DFT-PBEsol gives BaPt3As(1 1 0) surface (space group Cmcm) (film 10.9 angstroms in thickness) a surface energy γ of 0.87 J/m^2.
PET-MAD-S 1.6 (machine-learned potential) predicts that Ba3CaTe2Se2 (space group Cmmm) has a V/N of 37.5 A^3/atom.
DFT (r2SCAN) gives SrMg2O3(0 1 0) surface (space group Immm) (film 4.1 angstroms in thickness) a VBM depth below vacuum of 5.10 eV.
mBEEF gives CaRhSi(1 0 0) surface (space group P4/nmm) (film 6.1 angstroms in thickness) (remark: doubtful: it includes the strain energy of another functional's geometry) a surface energy γ of 1.20 J/m^2.
DFT (r2SCAN) gives a neutral Co antisite on the In site (Co_In) in ScCoCuIn (space group F-43m) (32-atom cell, chemical potentials of the pure elements) an E_f of 1.27 eV.
HSEsol+SOC predicts that YSc2S3(10-10) surface (space group P-3m1) (film 12.9 angstroms in thickness) has a WF of 3.72 eV.
DFT-PBEsol predicts that a substitutional Zn impurity at the Sn site (Zn_Sn) (7-fold site) in Ru3Sn7 (space group Im-3m) (substitution level 1/28) (remark: doubtful) has a ΔE_sub of 1.15 eV.
r²SCAN+D3(BJ) gives Ga2PbBr6 (space group R3) a unit-cell parameter a of 6.873 Å and a c of 22.10 Å.